DFT results

We ran LDA on KNbO3 perovskite ((111) film at -2% biaxial strain, space group R3m) (remark: not checked against measurements) and found that its strain energy relative to the stress-free cell is 50.0 meV per formula unit and its mean in-plane stress (positive if tensile) is -6.7 GPa. We ran LDA on perovskite SrTiO3 with 4 Ca for Sr in 8 formula units (one quasi-random cell, (111) film clamped to the lattice of SrRuO3, space group P1) (remark: not checked against measurements; the perovskite cell's tilts and polarity may come from its cation order) and found that its strain energy relative to the stress-free cell is 17.4 meV per formula unit.